Simulation summary

CdPb4S5 (I4/mmm), +2% uniaxial strain along [100] | r2SCAN | CBM effective mass: 0.26 m0
SrLu2HfO6 (R-3), +2% biaxial strain in the (0001) plane | r2SCAN | CBM effective mass: 0.46 m0
Li2PbNb2O7 (I4/mmm) | SCAN | CBM effective mass: 0.46 m0
Cs6OSe2 (P-3m1), lattice fixed to that of Rb6OSe2 | MVS | CBM effective mass: 0.86 m0